Calculated properties

| crystal | symmetry | system | theory | electron-phonon coupling constant λ | electron mean free path λ (300 K) [nm] |
|---|---|---|---|---|---|
| YScB<sub>4</sub> | Pmma | 2 + 2 superlattice | DFT-PBEsol | 0.358 | 10.04 |